Calculations on L21 TiMnCo2 with r²SCAN yield a shear modulus of 97 GPa and a Young's modulus of 244 GPa. With r2SCAN+rVV10, we obtain for Bi2CrS4 in P3 a formation energy of -0.58 eV per atom. With r²SCAN, we obtain for potassium chlorate in P-4m2 a density of 2.28 g/cm³, an energy above competing phases of 113 meV/atom and a cohesive energy of 2.93 eV/atom. Measurements on KClO3 (monoclinic, P21/m) find a density of 2.32 g/cm³. Calculations on FeO2 in P42/mnm with r²SCAN yield a formation energy of -1.42 eV per atom. With r2SCAN+U, we obtain for Zn2InMoO5 in R3m a formation energy of -1.74 eV per atom. Calculations on Co2NbSi in P21/m with r²SCAN yield a density of 7.83 g/cm³, an energy above competing phases of 74 meV/atom, a cohesive energy of 5.58 eV/atom and a states at Fermi level of 0.47 per eV per atom. With r2SCAN+rVV10, we obtain for TaVSbTe6 in P3 (remark: the magnetic order is undecided) a magnetic moment of 0.09 μB per atom. Calculations on Sc2Zr in Cmcm with r²SCAN yield a volume of 24.2 Å³ per atom. Calculations on FeCo2B in Pnma with revTPSS yield a volume of 9.2 Å³ per atom. Calculations on Y5N4 in I4/mmm with r²SCAN yield a magnetic moment of 0.00 μB per atom. With r²SCAN, we obtain for V3O4 in I4132 a calculated band gap of 0.11 eV. With r2SCAN+rVV10, we obtain for In2GeSe in I-42d a volume of 29.2 Å³ per atom. Calculations on CuGaAl2PN5 in P1 with HSE06 yield a calculated least direct gap of 3.67 eV and a calculated band gap with spin-orbit coupling of 3.26 eV. Calculations on Nb2MoZn6 in P63/mmc with r²SCAN yield a density of 8.66 g/cm³, an energy above competing phases of -6 meV/atom, a cohesive energy of 3.23 eV/atom and a states at Fermi level of 0.38 per eV per atom. With r2SCAN with spin-orbit coupling, we obtain for MgAuAs in Pnma a band gap by r2SCAN with spin-orbit coupling of 0.00 eV. With r²SCAN, we obtain for Cd4MnFe4Al6S20 in R-3m a shear modulus of 33 GPa and a Young's modulus of 86 GPa. With r²SCAN, we obtain for Ba2AgAu6 in I4/mmm a density of 11.36 g/cm³, an energy above competing phases of 148 meV/atom, a cohesive energy of 3.49 eV/atom and a states at Fermi level of 0.23 per eV per atom. With r²SCAN, we obtain for LaGa3O6 in P63/mmc a magnetic moment of 0.00 μB per atom. With GGA-PBEsol, we obtain for Sc3HfIrPt3BiSb3(11-20) surface in R3m a work function of 4.12 eV. With r²SCAN, we obtain for Ag2CdSiSeS3(001) surface in Cm a surface energy of 0.32 J/m². With r²SCAN, we obtain for SrCu4O3 in I-4 a magnetic moment of 0.00 μB per atom. Calculations on Nb4Mn8AlSn3(310) surface in Pm-3m with r2SCAN+rVV10 yield a surface energy of 1.89 J/m². Calculations on SmCoGe in P4/nmm (double counting: fixed, bands: pbesol, kelvin: 600) with PBEsol+DMFT at 600 K with a fixed double counting, paramagnetic (remark: 4f levels left out; 4f moments left out) yield a paramagnet's gap by DMFT of 0.0 eV, a mass enhancement by DMFT of 2.00, an electronic heat capacity coefficient γ by DMFT, per formula unit of 18.1 mJ/(mol K²), a paramagnet's largest lasting local moment along one axis by DMFT of 0.57 μB and a largest instantaneous local moment along one axis by DMFT of 1.51 μB. Calculations on TaMoMn4Al2 in P4/mmm with GGA-PBEsol yield a magnetic moment of 0.37 μB per atom.